the bond-breaking step CH₃CH₂OH* → CH₃CH₂O* + hydrogen adatom on ruthenium (0001) with a preadsorbed CH₃ density of 5.9 nm⁻² (cell cross-section 1.02 nm^2) was studied in rev-vdW-DF2 (remark: this method missed its lab check on clean surfaces' barriers; it binds differently on the clean surface), where its energy of the transition state less that on the clean surface, both relative to the gas equals 0.32 eV. An O atom (in CH3O3Zn; bonded to O and Zn; accepting an H bond from O) of the adsorbed product of the step O-ZnMe* + O3 → O-Zn(OOOMe)* (earlier: ZnMe2 binds at O-H and loses Me as CH4) on (101)-oriented α-cristobalite SiO₂ with a single-silanol surface concentration of 4.9 × 10¹⁴ cm⁻² (surface concentration Γ = 0.61 nm⁻²) was studied in r²SCAN on r²SCAN+rVV10 geometries (remark: the product may have lower forms), where its Bader charge of O (ground state) equals -0.58 e. a single Ti adatom on monolayer MoS2 under 3% of biaxial tension was studied in HSE06//r²SCAN+rVV10 (remark: the same calculation in r2SCAN+rVV10 missed its lab check on barriers; the program warned about an electronic state; may depend on the cell and k-mesh; functionals disagree on its spin), where its hopping diffusion barrier in the easiest direction equals 0.400 eV. Within optB88-vdW//rev-vdW-DF2, the reaction Rh(EtCp)(chd)* → Rh(cyclo[CH2CHCHCHCHCH])(EtCp)* + H* on Rh(211) precovered with 1.1 (EtCp) per nm² (1.78 nm² cell, chd: 1,3-cyclohexadiene) (remark: the same calculation in rev-vdW-DF2 missed its lab check on clean surfaces' barriers) is found to have an energy of the transition state relative to the gas-phase reactant of -2.56 eV and an energy of the transition state less that on the clean surface, both relative to the gas of 0.37 eV. Pt on Mg's site in MgZnO2 (space group Pmc21) (an ordered alloy) was studied in r²SCAN, where its distance from the Pt atom to its nearest neighbour, O (charge +3) equals 1.93 Å, its displacement of the Pt atom from the lattice site (charge +3) equals 0.36 Å, its distance from the Pt atom to its nearest neighbour, O (charge +2) equals 2.02 Å, its displacement of the Pt atom from the lattice site (charge +2) equals 0.35 Å, its distance from the Pt atom to its nearest neighbour, O (charge -1) equals 2.04 Å and its displacement of the Pt atom from the lattice site (charge -1) equals 0.74 Å. Within GGA-PBEsol, the Mg solute atom at the (100) surface of Cu (space group Fm-3m) (Mg adatom at the step of unreconstructed vicinal (9 -1 1), 11.4 Å wide terraces, one Mg every 7.6 Å along the [011] step direction) (remark: converged only to about 0.04 eV) is found to have a change in the work function from the clean surface's of -0.50 eV. An F atom (in F5Mo; bonded to Mo; F-Mo 1.88 Å; one of 4 alike) of reacted MoF6 (split into F5Mo (on O) and F (on Hf)) on aminated m-HfO₂(001) surface with bridging NH₂ and bridging OH coverages of 3.8 and 3.8 nm⁻², respectively (surface concentration Γ = 0.95 nm⁻²) was studied in PBEsol ΔSCF on r²SCAN+rVV10 geometries (remark: not checked against measurements; the surface is metastable, as it has a lower form; other products may be lower), where its core-level F 1s binding-energy shift (relative to F bonded to Mo in gaseous MoF6) equals -3.76 eV. Within HSE06 on r²SCAN+rVV10 geometries, antipolar orthorhombic (Pbca) HfO₂ doped with 12.5 cat.% Ce (εxx = εyy = +2% referred to the polar phase's (001) plane, this phase's own lowest-energy orientation, one SQS realization, Hf₂₈Ce₄O₆₄) (remark: not checked against measurements) is found to have a theoretical band gap (counting any defect levels) of 3.86 eV. A Ga atom (bonded to 4 O; to 5 O without the defect; 3.85 Å from the defect) at interstitial H (charge -1; as H on metal; nearest metals Ga at 1.6 Å, In at 2.3 Å, Zn at 2.7 Å, In at 2.8 Å and In at 3.3 Å) in amorphous In-Ga-Zn oxide (In:Ga:Zn = 3:2:1) was studied in r²SCAN (remark: such values missed their lab check; a learned potential made the glass; usually not the lowest form at this charge), where its quadrupole coupling C_Q of ⁷¹Ga equals 15.8 MHz and its field-gradient asymmetry η equals 0.58. Within rev-vdW-DF2, an ordered monolayer of the alcohol C10H5F17O (R-OH → RO* + ½ H2, R = 1H,1H,2H,2H-perfluorodecyl) on pristine (111) facet of Ni (molecular coverage 2.75 nm⁻², 1 per periodic cell) (remark: this kind of calculation missed its lab check) is found to have a monolayer thickness (from the uncoated surface's top atom to the molecules', not counting H) of 11.7 Å. Within harmonic transition-state theory on r²SCAN+rVV10//rev-vdW-DF2, Al–CH₃CH(CH₂)CH₃ bond cleavage in Al(CH₃CH(CH₂)CH₃)(Cp)* to give Al(Cp)* and CH₃CH(CH₂)CH₃* on the Al/Ir-terminated (110) surface of IrAl (remark: the same calculation in rev-vdW-DF2 missed its lab check on barriers; the barrier may be far too high, as the top wasn't joined to the reactant; no saddle, as the path falls straight to the products) is found to have a log10 of the backward rate constant in s⁻¹ (300 °C, per site at unit coverages) of 3.6. Within binary-encounter-Bethe (BEB) theory on G0W0 levels//ωB97X-D3(BJ), gaseous Sb(OH)3 (name: trihydroxoantimony) (remark: not checked against measurements) is found to have an electron energy at the peak of the ionization cross section of 83 eV.